Computed values

Task: estimate the SCAN result for TiRuAl2 (F-43m).
Answer: harmonic average of the effective mass of holes over crystal directions 0.564 m_0

Q: What does mBJ give for MgTlAsCl6 (P312)?
A: The harmonic average of the effective mass of holes over crystal directions is 1.579 m_0.

Q: What does LDA give for Mg2Ga3AlO8 (R3m)?
A: The harmonic average of the effective mass of holes over crystal directions is 1.413 m_0.

Q: What does r2SCAN give for MgZnY4O8 (F-43m)?
A: The harmonic average of the effective mass of holes over crystal directions is 1.270 m_0, the max. Γ phonon freq. (computed cell) is 556.2 1/cm and the ΔH_mix relative to ZnY2O4 (Fd-3m) and MgY2O4 (Fd-3m) is -0.803 meV atom⁻¹.

Task: estimate the r2SCAN result for GeHfN2O (Cm).
Answer: harmonic average of the effective mass of holes over crystal directions 1.681 m_0

Task: estimate the HSE06 result for ScInCaSe3 (Cmcm) (remark: doubtful).
Answer: harmonic average of the effective mass of holes over crystal directions 0.957 m_0

Task: estimate the LAK result for AgAuAl2O4 (P-6m2) (1 + 1 superlattice).
Answer: harmonic average of the effective mass of holes over crystal directions 0.596 m_0

Task: estimate the r2SCAN result for Sr4Sb3AsH4 (Cm).
Answer: harmonic average of the effective mass of holes over crystal directions 0.264 m_0, max. Γ phonon freq. (computed cell) 1975 1/cm and ΔH_mix relative to SrAsH (P21/m) and SrSbH (P21/m) 10.35 meV atom⁻¹

Task: estimate the r2SCAN result for B3PN2 (Cmcm) (remark: doubtful: the cells may differ in a second way, such as a distortion that only some of them made, so their differences needn't come from the stated change).
Answer: harmonic average of the effective mass of holes over crystal directions 0.320 m_0

Task: estimate the BEEF-vdW result for BaCaBiF (P4/nmm) (remark: doubtful).
Answer: harmonic average of the effective mass of holes over crystal directions 0.924 m_0

Task: estimate the TM result for Ba4PbO5 (I4).
Answer: harmonic average of the effective mass of holes over crystal directions 1.268 m_0

Task: estimate the PBEsol result for Li2Al2SeTe3 (C2).
Answer: harmonic average of the effective mass of holes over crystal directions 0.451 m_0, arithmetic mean of the Voigt and Reuss shear moduli 13.62 GPa, Hill Young's modulus E_H 35.76 GPa, max. Γ phonon freq. (computed cell) 354.9 1/cm, Poisson's ratio (Voigt–Reuss–Hill average) 0.313 and longitudinal acoustic velocity (polycrystalline average) 3.548 km/s